Task: estimate the r2SCAN with HSE06 band edges result for Zn-site Tb in Zn2Si2SbAs3 (No. 5).
Answer: number of unpaired non-4f electrons (q = +1) 0.00, number of unpaired non-4f electrons (q = 0) 1 and number of unpaired non-4f electrons (q = -1) 0.00

Task: estimate the r2SCAN with HSE06 band edges result for K-site Ho in K3(CO3)F (No. 167).
Answer: number of unpaired non-4f electrons (q = +2) 0.00, number of unpaired non-4f electrons (q = +1) 1 and number of unpaired non-4f electrons (q = 0) 0.00

Task: estimate the r2SCAN+rVV10 with HSE06 band edges result for Zn on the Er site in CsErZnSe3 (No. 63).
Answer: number of unpaired non-4f electrons (q = +1) 0.00, number of unpaired non-4f electrons (q = 0) 1 and number of unpaired non-4f electrons (q = -1) 0.00

Task: estimate the r2SCAN with HSE06 band edges result for Sr-site Nd in Sr3Ga2P4 (No. 15) (site multiplicity 4, Wyckoff letter e, coordinates 0 0.1 0.25).
Answer: number of unpaired non-4f electrons (q = +1) 0.00 and number of unpaired non-4f electrons (q = 0) 1

Q: What does r2SCAN with HSE06 band edges give for Sr-site Pm in Sr2InTaO6 (No. 12)?
A: The number of unpaired non-4f electrons (q = +1) is 0.00, the number of unpaired non-4f electrons (q = 0) is 1 and the number of unpaired non-4f electrons (q = -1) is 0.00.

Task: estimate the r2SCAN with HSE06 band edges result for Gd on Ca's site in Ba2Ca(BO3)2 (C2/m).
Answer: number of unpaired non-4f electrons (q = +1) 0.00, number of unpaired non-4f electrons (q = 0) 1 and number of unpaired non-4f electrons (q = -1) 0.00

Q: What does r2SCAN with HSE06 band edges give for Gd on W's site in WO3 (P21/c)?
A: The number of unpaired non-4f electrons (q = -2) is 1 and the number of unpaired non-4f electrons (q = -3) is 0.00.

Task: estimate the r2SCAN with HSE06 band edges result for La-site Pr in La3BeAlS7 (No. 173).
Answer: number of unpaired non-4f electrons (q = +1) 1 and number of unpaired non-4f electrons (q = 0) 0.00

Task: estimate the r2SCAN with HSE06 band edges result for Dy on Hg's site in Cu2HgSiS4 (Pmn21) (remark: further charges may be stable).
Answer: number of unpaired non-4f electrons (q = +1) 0.00 and number of unpaired non-4f electrons (q = 0) 1

Q: What does r2SCAN with HSE06 band edges give for Tb on Ag's site in AgCu2PSe4 (I-42m) (remark: further charges may be stable)?
A: The number of unpaired non-4f electrons (q = +2) is 0.00, the number of unpaired non-4f electrons (q = +1) is 1 and the number of unpaired non-4f electrons (q = 0) is 0.00.

Task: estimate the r2SCAN with HSE06 band edges result for Nd-site Zr in LiTlNd2Mo4O16 (No. 15) (remark: further charges may be stable).
Answer: number of unpaired non-4f electrons (q = +1) 0.00 and number of unpaired non-4f electrons (q = 0) 1

Q: What does r2SCAN with HSE06 band edges give for Pm on Ba's site in Ba3W2O9 (R-3c)?
A: The number of unpaired non-4f electrons (q = +1) is 0.00, the number of unpaired non-4f electrons (q = 0) is 1 and the number of unpaired non-4f electrons (q = -1) is 0.00.